First-principles data

According to RPBE//rev-vdW-DF2, SiH2I2(ads) → SiHI2(ads) + H(ads) on Si-terminated NbSi2(10-12) (remark: the barrier may be far too high, as the top wasn't joined to the reactant; it probably has a faster way to split; no saddle, as the path falls straight to the products; further bonds break past the saddle) has a peak energy of the proposed reaction pathway with respect to the gaseous reactant of -0.05 eV.
At the r²SCAN+rVV10//rev-vdW-DF2 level, the reaction Al(C2H5)3* → Al(C2H5)2* + C2H5* on Al-terminated Al3Ti(110) precovered with 17.9 Ti per nm² (1.4 nm² cell) (remark: the same calculation in rev-vdW-DF2 missed its lab check on clean surfaces' barriers; the program warned about an electronic state; no saddle, and the path may rise further) shows a peak energy of the proposed reaction pathway with respect to the gaseous reactant of -4.05 eV.
At the RPBE//rev-vdW-DF2 level, Al(CH3)2Cl* → Al(CH3)Cl* + CH3* on Cl-precovered, Al-terminated Al3Ta(110) (8.6 Cl/nm²) (cell cross-section 1.4 nm^2) (remark: the layer has a lower arrangement that the search missed; the surface itself rearranges; may include a further rebuilding of the surface; no saddle, and the path may rise further) shows a peak energy of the proposed reaction pathway with respect to the gaseous reactant of 2.67 eV.
At the rev-vdW-DF2 level, the surface reaction SiH4* → SiH3* + H* over Mo(110) in the presence of 1.7 adsorbed acac groups per nm² (1.75 nm² cell, acac: acetylacetonate) (remark: this method missed its lab check on clean surfaces' barriers; the search may have missed a lower arrangement of the layer; no saddle, as the path falls straight to the products; the top lies below the separated reactants or products) shows a peak energy of the proposed reaction pathway with respect to the gaseous reactant of -2.32 eV.
At the rev-vdW-DF2 level, the elementary step Al(CH3)3* → Al(CH3)2* + CH3* on IrAl(110) (Al/Ir termination) precovered with 2.9 PF3 per nm² (cell cross-section 1.02 nm^2) (remark: this method missed its lab check on clean surfaces' barriers; no saddle, as the path falls straight to the products) shows a peak energy of the proposed reaction pathway with respect to the gaseous reactant of -1.29 eV.
At the r²SCAN+rVV10//rev-vdW-DF2 level, the surface reaction IrH(PF3)4_ads → Ir(PF3)4_ads + H_ads on Ir(111) with 1.9 × 10¹⁴ cm⁻² of preadsorbed PF3 (cell cross-section 1.61 nm^2) (remark: the same calculation in rev-vdW-DF2 missed its lab check on clean surfaces' barriers; any barrier to entering the layer is left out; no saddle, as the path falls straight to the products; further bonds break past the saddle; the top lies below the separated reactants or products) shows a peak energy of the proposed reaction pathway with respect to the gaseous reactant of -1.22 eV.
According to RPBE//rev-vdW-DF2, Si2H6* dissociation to 2 SiH3* on the Si-terminated (112) surface of tetragonal WSi2 with 8.0 Cl adatoms per nm² (cell cross-section 1.24 nm^2) (remark: the layer has a lower arrangement that the search missed; the surface itself rearranges; may include a further rebuilding of the surface; no saddle, and the path may rise further) has a peak energy of the proposed reaction pathway with respect to the gaseous reactant of 3.11 eV.
At the r²SCAN+rVV10//rev-vdW-DF2 level, the Co(CO)3(NO)* → Co(CO)2(NO)* + CO* step on a mixed Co/Si-terminated CoSi(100) slab carrying 12.8 co-adsorbed H per nm² (cell cross-section 1.17 nm^2) (remark: the same calculation in rev-vdW-DF2 missed its lab check on clean surfaces' barriers; the layer rearranges into a higher form than its reference, and a lower one may exist; the barrier may be far too high, as the top wasn't joined to the reactant; no saddle, as the path falls straight to the products; the slab's lower magnetic state isn't used) shows a peak energy of the proposed reaction pathway with respect to the gaseous reactant of -0.86 eV.
According to rev-vdW-DF2, the elementary step *SiH3Cl → *SiH2Cl + *H on Si-terminated C54-TiSi2(111) in the presence of 3.7 preadsorbed N(CH3)2 per nm² (cell cross-section 1.36 nm^2) (remark: this method missed its lab check on clean surfaces' barriers; any barrier to entering the layer is left out; no saddle, as the path falls straight to the products) has a peak energy of the proposed reaction pathway with respect to the gaseous reactant of -0.20 eV.
At the optB88-vdW//rev-vdW-DF2 level, the reaction Ru(PhEt)(chd)* → Ru(PhEt)* + chd* on Ru(10-15) precovered with 5.9 CO per nm² (1.69 nm² cell, PhEt: ethylbenzene, chd: 1,3-cyclohexadiene) (remark: the same calculation in rev-vdW-DF2 missed its lab check on clean surfaces' barriers; the barrier may be far too high, as the path may not begin at the reactant's lowest pose; the barrier may be far too high, as the top wasn't joined to the reactant; no saddle, as the path falls straight to the products) shows a peak energy of the proposed reaction pathway with respect to the gaseous reactant of -3.69 eV.
According to r²SCAN+rVV10//rev-vdW-DF2, SiBr2I2* → SiBr2I* + I* on Si-terminated TiSi(210) (b < c < a) (remark: the same calculation in rev-vdW-DF2 missed its lab check; it probably has a faster way to split; no saddle, as the path falls straight to the products; further bonds break past the saddle) has a peak energy of the proposed reaction pathway with respect to the gaseous reactant of -1.94 eV.
According to r²SCAN+rVV10//rev-vdW-DF2, the reaction Rh(C2H4)2(Cp)* → Rh(C2H4)2* + (Cp)* on Rh(211) precovered with 11.2 H per nm² (cell cross-section 1.78 nm^2) (remark: the same calculation in rev-vdW-DF2 missed its lab check on clean surfaces' barriers; no saddle, as the path falls straight to the products; the slab's lower magnetic state isn't used) has a peak energy of the proposed reaction pathway with respect to the gaseous reactant of -2.76 eV.
At the optB88-vdW//rev-vdW-DF2 level, the reaction RhCl(CO)2* → RhCl(CO)* + CO* on Si-terminated MnP-type RhSi(011) (axes b < a < c) precovered with 7.6 CH3 per nm² (cell cross-section 1.58 nm^2) (remark: the same calculation in rev-vdW-DF2 missed its lab check on clean surfaces' barriers; the layer rearranges into a higher form than its reference, and a lower one may exist; the search may have missed a lower arrangement of the layer; the barrier may be far too high, as the top wasn't joined to the reactant; no saddle, as the path falls straight to the products) shows a peak energy of the proposed reaction pathway with respect to the gaseous reactant of -1.44 eV.